First-principles data

compound & symmetry & case & method & remark & result \\
\hline
aqueous reaction of water with the SiCN model cluster Si(OH)₃-NHSi(CH₃)₃ that breaks the Si–N bond & - & 3 additional explicit water molecules, pure water, associative mechanism & r²SCAN-D4/SMD//B3LYP-D4 & this method missed its lab check & reactant-complex free energy at 25 °C, referenced to the free reactants 4.5 kJ mol⁻¹; ΔG_TS1 vs. isolated reactants (Si–O bond making plus 2 H transfers, T = 25 °C) 68.0 kJ mol⁻¹; free energy ΔG of the reaction intermediate referenced to infinitely separated reactants (adduct, 25 °C) 16.0 kJ mol⁻¹; Gibbs free energy change ΔG on going from the separated reactants to the second TS (Si–N scission) at 25 °C 20.2 kJ mol⁻¹; relative Gibbs energy of the post-reaction complex (25 °C, separated reactants as zero) -32.7 kJ mol⁻¹ \\
the reaction AlH3Br* → AlH2Br* + H* on Mo(110) & - & - & r²SCAN+rVV10//rev-vdW-DF2 & this method puts whole depositions too far uphill; a bond is so stretched that an adsorbate may be little more than its pieces & reaction energy relative to isolated adsorbed species, without coadsorbate interactions -0.14 eV \\
polar orthorhombic (Pca21) Hf0.5Zr0.5O2 with Gd on 3.12% of the cation sites and F on 1.56% of the anion sites & - & stress-free, one quasi-random Zr16Hf15GdO63F cell & r²SCAN+rVV10 & - & mean strain-clamped static permittivity, electronic plus ionic 22.9; static dielectric constant along the long a axis at fixed strain 20.0; ε_22(0), electronic plus ionic, at fixed strain 24.6; static dielectric tensor component ε_33 at fixed strain, with 3 along the polar axis c 24.1 \\
N on O's site in amorphous InGaZnO4 (cooled at 270 K/ps) & - & at an O site originally bonded to Ga at 1.87 Å, Ga at 1.92 Å, In at 2.18 Å, Zn at 2.22 Å, Fermi level at the conduction band minimum, against ½N2 and ½O2 & HSE06 (relaxed in HSE06) & a learned potential made the glass; not checked against measurements, and a related check on crystals missed; one site in one model; may include the glass's own relaxation & E_f (q = 0) 4.83 eV; E_f (q = -1) 3.83 eV \\
Ru(EtCp)2 adsorbed on chlorinated monoclinic HfO2(-111), with 2.3 terminal Cl and 6.9 bridging Cl per nm² & - & molecular adsorption, coverage 0.76 nm⁻² & r²SCAN+rVV10 & - & minimum non-bonding separation of adsorbate H from surface Cl 2.65 Å \\
WSi₂ & I4/mmm & vacancies created by randomly removing W atoms, W-site fraction 10%, overall site fraction 3.2/100 & DFT (PBEsol) & - & mass per unit volume 9.30 g/cc; volumetric strain with respect to the ideal crystal with an equal number of sites (error bar of at least 0.5 percentage points) -0.8 % \\
a-SiO₂ (4.1 OH/nm²) & - & reaction SiMe(NMe2)3 → SiC7H21N3(H)* (in which the surface's O-H bond parts, with what it took from the surface in brackets; SiMe(NMe2)3 = tris(dimethylamino)(methyl)silane), 1.45 nm² supercell, gas pressure 10 Pa & transition-state theory on HSE06-D3(BJ)//r²SCAN+rVV10 & r2SCAN+rVV10 missed its lab check on sticking probabilities; one patch of a glass that a learned potential made; the adsorbed and transition states count from slightly different forms of the surface; the reference surface relaxed to a lower form; the slab has a lower form & Arrhenius activation energy at 250 °C, relative to the adsorbed state 0.22 eV; log k (base 10, k in s⁻¹) for the surface reaction from the adsorbed state at 250 °C 11.9; base-10 logarithm of the per-site forward rate in s⁻¹ at 250 °C, assuming no reverse reaction 4.2 \\
bilayer of a-Al₂O₃ on top of a-InGa₃Zn₂O₈ & - & model's 2 O atoms bonded to three Al and one Zn in the amorphous Al2O3 in a stack & PBEsol on HSE06 geometries & atoms' shifts narrowly missed their lab check; one small model of the interface; includes this model's interface dipole & mean initial-state O 1s binding energy shift relative to the average in the amorphous InGa₃Zn₂O₈ interior -0.26 eV; lowest initial-state O 1s BE shift with respect to the average line position inside the a-InGa₃Zn₂O₈ -0.31 eV; maximum O 1s binding-energy shift in the initial-state approximation, referenced to the mean in the amorphous InGa₃Zn₂O₈ interior -0.22 eV \\
amorphous 5:1:6 indium-gallium-zinc oxide & - & Ga atom (bonded to 5 O; 4.00 Å from the defect) at an O vacancy holding two H (charge +2; as one H on metal and a hydroxyl; the missing O was bonded to 1 In and 3 Zn; nearest metals Zn at 1.8 Å, In at 2.0 Å, Zn at 2.4 Å, Zn at 2.4 Å and In at 3.6 Å) & r2SCAN meta-GGA & such values missed their lab check; a learned potential made the glass; includes a lasting rearrangement of the glass & C_Q(⁷¹Ga) -17.1 MHz; η (EFG) 0.24 \\
otherwise H-passivated Si(001)-2×1 surface & - & reaction SiH3* + H* → SiH2* + H2(g) (elimination from an adsorbed fragment; the group's H leaves with the other site's H, and its Si atom bonds to that site) at neighbouring atoms of two dimers in one row (Si-SiH3 and Si-H), slab model with a 2.36 nm² lateral cell & ωB97M-V//r²SCAN+rVV10 & not checked against measurements & reaction energy with products at infinite separation 1.42 eV; reaction energy to the adsorbed products, before desorption 1.34 eV; product desorption energy 0.08 eV \\
Ti segregant at the Ta-terminated Cu(111)/WC-type TaN(0001) coincidence interface & - & Γ = 1/0.66 atoms/nm², 4:3 interface supercell, twisted by 30°, TaN lattice strained -0.6% and -0.6% & DFT (PBEsol) & the same calculation in r2SCAN missed its lab check; an idealized interface, with no sites tried inside the TaN; the conductor would break within itself first & ΔW_sep per solute atom (Rice-Wang), solute on the TaN fracture surface, negative for embrittlement 0.53 eV \\
AuAl2 & Fm-3m & interstitial Au, in an open site, not as a dumbbell, lowest such form found & PBEsol + dilute-defect thermodynamics with r²SCAN vibrations & not checked against measurements & log10 of the equilibrium defect concentration per lattice site at 400 °C in the stoichiometric crystal -9.7; log10 of the equilibrium defect concentration per lattice site at 400 °C with 0.2 at.% excess Al -14.2; log10 of the equilibrium defect concentration per lattice site at 400 °C with 0.2 at.% excess Au -5.2 \\